Calculated properties

GGA-PBE gives Li2MgC2O6 [#148] (remark: doubtful) a mean separation ⟨d⟩ between lithium and its 6 closest neighbors of 2.351 angstrom.